Computed values

| Compound | Space group | Case | Functional | Remark | E_rel (reference: R3m ordering, 25% unlike pairs) [meV/atom] |
|---|---|---|---|---|---|
| GaAl2B2N5 | R3m | R3m order with 0% unlike pairs | HSEsol | doubtful: it includes the strain energy of another functional's geometry | -9.495 |